Formula; Space group; Method; Mean imaginary part of the interband dielectric function from 800 to 2500 nm
tetragonal TiTa2B2; P4/mbm, tetragonal; r2SCAN meta-GGA; 29
La6RhIr2N; R3; r2SCAN meta-GGA; 30